Task: estimate the r2SCAN+rVV10 result for vanadium ruthenium iridium silicide (VRuIrSi3) (space group No. 25).
Answer: V/N 15.2 Å³/atom